Calculated properties

Task: estimate the r²SCAN result for interstitial P in 4H-SiC (P63mc) (remark: the guest may have taken a host atom's site).
Answer: nearest-neighbour P–C distance, charge state +5 1.75 Å

Q: What does HSE06 on r2SCAN geometries give for an O atom (bonded to 1 In and 2 Ga; 3.98 Å from the defect) at an O vacancy holding one H (charge -1; as H on metal; the missing O was bonded to 1 In and 3 Ga; nearest metals Ga at 1.8 Å, Ga at 2.0 Å, In at 2.5 Å, Ga at 2.5 Å and Ga at 3.1 Å) in non-crystalline In–Ga–Zn oxide with [In]:[Ga]:[Zn] = 1:4:1 (remark: such values missed their lab check; a learned potential made the glass; metals trap two of the electrons, and in HSE06 such forms are almost never as stable as charge +1)?
A: The C_Q(¹⁷O) is 5.30 MHz.

Task: estimate the HSE06 ΔSCF result for an O atom (bonded to 3 Al at 1.76 to 1.99 Å; 2.4 Å from the defect's centre; 5.1 Å into the amorphous Al2O3 from the interface) at an O vacancy (charge 0; 6.7 Å into the amorphous Al2O3 from the interface) in a stack of Al2O3-on-silicon system with (001) substrate orientation (remark: atoms' shifts narrowly missed their lab check; one small model of the interface; includes a wider rearrangement of the stack).
Answer: O 1s XPS peak shift toward higher binding energy from the average position inside the amorphous Al2O3 before the defect is introduced -0.51 eV

Q: What does r2SCAN on HSE06 geometries give for Tc(Zr) in baddeleyite (ZrO2) (charge +1, spin 1, about C1 symmetry, nucleus: O with 1 Tc at 1.97 Å and 2 Zr at 2.13 to 2.17 Å, 1.97 Å from the atom with the most spin)?
A: The e²qQ/h for ¹⁷O is -4.78 MHz and the Voronoi atomic spin population ρ is 0.118 electrons.

Q: What does HSE06 on r2SCAN geometries give for a Ga atom (bonded to 4 O and 1 H; to 4 O without the defect; 1.69 Å from the defect) at interstitial H (charge -1; as H on metal; nearest metals Zn at 1.6 Å, Ga at 1.7 Å, Ga at 3.2 Å, Ga at 3.5 Å and Zn at 3.6 Å) in non-crystalline In–Ga–Zn oxide with [In]:[Ga]:[Zn] = 2:3:1 (remark: such values missed their lab check; a learned potential made the glass; usually not the lowest form at this charge)?
A: The ⁷¹Ga C_Q is 17.1 MHz.

Task: estimate the PBEsol ΔSCF on r2SCAN+rVV10 geometries result for a C atom (in C8H17FeN2; bonded to 3 H and C; C-C 1.53 Å; one of 4 alike) of the adsorbed product of the step O-H* + Fe(iPr-amd)2 → O-Fe(iPr-amd)* + HiPr-amd (iPr-amd = N,N'-diisopropylacetamidinato) on α-cristobalite SiO2(101) surface with 4.9 single silanol groups per nm² (adsorbed at an areal density of 0.61/nm²) (remark: its lab check passed, but had no case like this; the product may have lower forms; less sure, as electrons probably drifted into a level that the hole pulls down).
Answer: BE(C 1s) relative to E_vac of the surface prior to adsorption (single-line experimental calibration) 289.98 eV

Q: What does ωB97M-V//r2SCAN+rVV10 give for the reaction Sc(Me2amd)2* + H(Me2amd)(g) → Sc(Me2amd)3* + H* (on O) (Me2amd = N,N'-dimethylacetamidinate) at a top Sc atom (originally bonded to 5 O) on clean bixbyite Sc2O3(111) (1.67 nm^2 surface supercell) (remark: not checked against measurements; a state may be metastable)?
A: The ΔE_rxn for the ligand-uptake step is -0.23 eV.

Q: What does PBEsol ΔSCF on r2SCAN+rVV10 geometries give for an O atom (in C5H7O2; bonded to C; accepting 3 H bonds from O) of reacted acetylacetone (enol) (split into C5H7O2 (on Hf) and H (on O)) on (-111)-oriented monoclinic HfO2 with a hydroxylated surface holding 2.3 terminal OH, 2.3 bridged OH and 2.3 H2O per square nanometre (adsorbed at an areal density of 0.76/nm²) (remark: not checked against measurements; other products may be lower)?
A: The core-level shift (CLS) of O 1s with respect to O bound to C in the free acetylacetone molecule is -1.02 eV.

Q: What does r²SCAN give for Cr(Ti) in tetragonal TiSrO3 (charge +2, atom: Ti with 6 O at 1.82 to 2.21 Å, 3.9 Å from the defect) (remark: metastable, as the same atoms form a lower defect)?
A: The ground-state Bader charge of Ti is 2.27 e and the Bader charge difference Δq of Ti (defective minus pristine crystal) is -0.02 e.

Task: estimate the r²SCAN result for a Ga atom (bonded to 4 O; 3.33 Å from the defect) at an O vacancy (charge +2; the missing O was bonded to 2 Ga and 1 Zn; nearest metals Ga at 2.1 Å, Zn at 2.6 Å, Zn at 3.0 Å, Ga at 3.3 Å and Zn at 3.4 Å) in amorphous Ga-Zn oxide (Ga:Zn = 1:5) (remark: not checked against measurements; a learned potential made the glass; without the cell's charged background, about 0.2 eV higher per unit of positive charge; with the core hole its sign may differ).
Answer: Ga 1s XPS binding energy shift (initial-state approximation) referenced to the mean of all Ga sites in the defect-free film 0.51 eV and Ga 1s binding energy shift in the initial-state approximation, relative to the same atom without the defect 0.32 eV

Task: estimate the ωB97M-V/SMD//B3LYP-D4 result for Si–O bond cleavage in SiF3-OSiF3 (a cluster model of SiO2) by H3PO4 in aqueous solution (microsolvated by 3 extra waters, 1 mol/L etchant, associative route, not the most favorable path found) (remark: this method missed its lab check).
Answer: ΔG‡ at 25 °C (maximum rise in G from the reactants or any prior minimum) 54.6 kJ/mol

Task: estimate the r²SCAN result for an O atom (bonded to 2 Ga and 2 Zn; 3.50 Å from the defect) at an O vacancy holding two H (charge +2; as one H on metal and a hydroxyl; the missing O was bonded to 2 Ga and 1 Zn; nearest metals Ga at 1.7 Å, Ga at 1.9 Å, Zn at 2.3 Å, Zn at 2.7 Å and Ga at 3.4 Å) in amorphous Ga-Zn oxide (Ga:Zn = 1:1) (remark: such values missed their lab check; a learned potential made the glass).
Answer: C_Q(¹⁷O) -2.94 MHz and η_Q 0.46

Task: estimate the rev-vdW-DF2 result for substitutional N on one Sc site 2.6 Å below the Sc-terminated ScSi(010) surface (axes labelled so that c < a < b, relaxed N sits off its lattice site) (remark: this method missed its lab check on pure metals; reference state: run without spin, though it may be magnetic; reference state: metastable, as the impurity lies lower away from the site).
Answer: segregation energy relative to the equivalent site 4.8 Å below the surface (negative if this site is favored) -0.29 eV

Q: What does r2SCAN ΔSCF on r2SCAN+rVV10 geometries give for a C atom (bonded to 2 O and C) of intact adsorbed acetic acid on clean amorphous Al2O3 (adsorbed at an areal density of 0.90/nm²) (remark: one small patch, and a learned potential made the glass; at best metastable, as a reacted form is lower; less sure, as electrons probably drifted into a level that the hole pulls down)?
A: The BE(C 1s) relative to E_vac of the surface prior to adsorption (single-line experimental calibration) is 295.88 eV.

Task: estimate the ωB97M-V//ωB97X-D3(BJ) result for the gas-phase dissociation Sn(dmae)2 → Sn(dmae) + dmae (dmae: 2-dimethylaminoethoxo) (remark: not checked against measurements).
Answer: energy required to break the bond at T = 0 K 4.07 eV

Task: estimate the r2SCAN ΔSCF result for the (Si(In) + H(i)) complex in InP (charge 0, atom: Si with 1 H at 1.53 Å and 4 P at 2.30 to 2.82 Å, part of the defect) (remark: such values missed their lab check; one k-point can split like atoms by about 0.3 eV; the frozen core may make Si's shifts 10 to 20% too large).
Answer: Si 2p binding energy minus that of silicon substituting for indium in charge state +1 -0.71 eV, initial-state contribution to the Si 2p core-level shift relative to substitutional Si on the In site in charge state +1 -0.75 eV and Si 2p XPS shift due to final-state effects (referenced to silicon substituting for indium in the +1 charge state) 0.04 eV

Q: What does RPBE//r2SCAN+rVV10 give for the etch step *GaBr + HBr(g) → *GaBr-Br + H (on 1 Sb), where Br is shared with Ga (HBr splitting its H-Br bond; once the site has reacted with 1 HBr) on bare GaSb(110) slab (supercell cross-section 1.58 nm²) (remark: not checked against measurements)?
A: The energy of the product state with respect to the non-interacting reactants is -0.09 eV.

Q: What does r²SCAN give for an O atom (bonded to 4 Zn; 2.58 Å from the defect) at an O vacancy holding one H (charge -1; as H on metal; the missing O was bonded to 1 In and 3 Zn; nearest metals Zn at 1.7 Å, In at 1.8 Å, Zn at 2.2 Å, Zn at 2.5 Å and Zn at 3.5 Å) in amorphous In-Ga-Zn oxide (In:Ga:Zn = 1:1:2) (remark: not checked against measurements; a learned potential made the glass; it may ionize in a larger cell; metals trap two of the electrons, and in HSE06 such forms are almost never as stable as charge +1; without the cell's charged background, about 0.2 eV higher per unit of positive charge; with the core hole its sign may differ)?
A: The O 1s XPS binding energy shift (initial-state approximation) referenced to the mean of all O sites in the defect-free film is 0.19 eV and the O 1s binding energy shift in the initial-state approximation, relative to the same atom without the defect is 0.20 eV.

Q: What does DD-PBE0 on r2SCAN geometries give for an extra Ga atom in amorphous Al3O3N (charge +3, Fermi level at mid-gap, mean over cells' lowest sites) (remark: not checked against measurements; a learned potential made the glass)?
A: The E_sol (ref. free Ga atom) is -1.37 eV.

Task: estimate the r2SCAN+rVV10//rev-vdW-DF2 result for solid Sc(C11H20NO2)3 (C11H20NO2 has SMILES COCCN=C(C)C=C([O-])C(C)(C)C) (molecular crystal, space group P-1, 2 formula units per primitive cell, hypothetical packing copied from the Er analogue) (remark: the same calculation in rev-vdW-DF2 missed its lab check on differences between like compounds).
Answer: sublimation energy excluding zero-point and thermal contributions 189.3 kJ/mol and ΔH_subl at 298 K (est., static energy less 2RT) 184.4 kJ/mol

Q: What does rev-vdW-DF2 give for the reaction Rh(MeCp)* + O* → Rh(cyclo[C(CH2)CHCHCHCH])* + OH* on Rh(100) (remark: this method puts whole depositions too far uphill; a ligand is bound by another atom than usual; an adsorbate's ring lies on the surface, and has nearly left its metal)?
A: The ΔE_rxn (species adsorbed separately) is -0.48 eV.

Task: estimate the HSE06 on r2SCAN geometries result for an In atom (bonded to 5 O; to 6 O without the defect; 2.37 Å from the defect) at an O vacancy holding one H (charge -1; as H on metal; the missing O was bonded to 4 In; nearest metals In at 1.7 Å, In at 2.4 Å, In at 2.5 Å, In at 2.5 Å and Zn at 2.8 Å) in amorphous InZnO_x (In/Zn = 2/1) (remark: such values missed their lab check, which had only other elements; a learned potential made the glass; it may ionize in a larger cell; metals trap two of the electrons, and in HSE06 such forms are almost never as stable as charge +1; includes a lasting rearrangement of the glass).
Answer: indium-115 quadrupolar coupling C_Q -69 MHz

Task: estimate the r²SCAN result for a periodically ordered alloy containing 1 Y_Al per 2 Al lattice sites in AlN (P63mc, hexagonal) (hexagonal wurtzite, P3m1-symmetric AlYN2 cell with no net charge, containing pure Y (0001) atomic layers) (remark: good to about 1 Å³).
Answer: ΔV per Y atom vs. the undoped host 15.5 Å^3

Q: What does DD-PBE0 on HSE06 geometries give for the (C(Si) + Ge(Si)) complex in beta-Si3N4 (P63/m, hexagonal) (charge -1, spin 1/2, about C1 symmetry, nucleus: Si with 4 N at 1.73 to 1.77 Å, 2.99 Å from the atom with the most spin) (remark: the isotropic part lacks core polarization)?
A: The ²⁹Si isotropic hyperfine coupling constant is -75.0 MHz and the anisotropic HF interaction constant b for ²⁹Si (defined by A∥ = a + 2b) is -4.18 MHz.